Simulation summary

formula & system & functional & remark & result \\
\hline
amorphous In-Ga oxide (In:Ga = 1:1) & O atom (bonded to 3 In and 1 Ga; 2.95 Å from the defect) at interstitial H (charge -1; as H on metal; nearest metals Ga at 1.6 Å, Ga at 2.5 Å, Ga at 2.5 Å, In at 2.9 Å and Ga at 3.2 Å) & HSE06 on r2SCAN geometries & such values missed their lab check; a learned potential made the glass; usually not the lowest form at this charge & NQCC C_Q for ¹⁷O -1.60 MHz \\
amorphous InGaZnO4 & O atom (bonded to 2 In and 1 Ga at 1.86 to 2.14 Å), defect-free, quenched sample 1 & r2SCAN with semicore states & such values missed their lab check; a learned potential made the glass; the sign means little, as η is near 1 & NQCC C_Q for ¹⁷O 3.71 MHz \\
amorphous In-Ga-Zn oxide (In:Ga:Zn = 4:2:3) & O atom (bonded to 2 In and 1 Ga; 3.27 Å from the defect) at an O vacancy (charge 0; the missing O was bonded to 2 In and 1 Ga; nearest metals Ga at 1.4 Å, In at 1.8 Å, In at 2.3 Å, Zn at 2.7 Å and Zn at 3.4 Å) & LAK on r2SCAN geometries & such values missed their lab check; a learned potential made the glass & NQCC C_Q for ¹⁷O 4.94 MHz \\
amorphous In-Ga-Zn oxide (In:Ga:Zn = 3:1:2) & O atom (bonded to 1 In and 2 Zn; 3.13 Å from the defect) at interstitial H (charge +1; as a hydroxyl; nearest metals Ga at 2.7 Å, In at 2.8 Å, In at 2.8 Å, In at 2.8 Å and Zn at 2.9 Å) & LAK on r2SCAN geometries & such values missed their lab check; a learned potential made the glass; includes a lasting rearrangement of the glass & NQCC C_Q for ¹⁷O 4.42 MHz \\
amorphous In-Ga-Zn-O (In:Ga:Zn = 2:1:2) & O atom (bonded to 2 In and 1 Ga at 1.83 to 2.09 Å), quenched sample no. 3, free of defects & LAK on r2SCAN geometries & such values missed their lab check; a learned potential made the glass & NQCC C_Q for ¹⁷O 5.02 MHz \\
amorphous In-Ga-Zn-O (In:Ga:Zn = 4:1:1) & O atom (neighbours Ga at 1.90 Å (which has 4 O), In at 2.15 Å (5 O), In at 2.26 Å (5 O), In at 2.30 Å (6 O); 3.95 Å from the defect) at an O vacancy holding one H (charge +1; as H on metal; the missing O was bonded to 2 In, 1 Ga and 1 Zn; nearest metals In at 2.1 Å, Ga at 2.1 Å, In at 2.2 Å, Zn at 2.4 Å and Zn at 3.4 Å) & HSE06 on r2SCAN geometries & such values missed their lab check; a learned potential made the glass & NQCC C_Q for ¹⁷O -3.03 MHz; quadrupole asymmetry parameter η 0.69 \\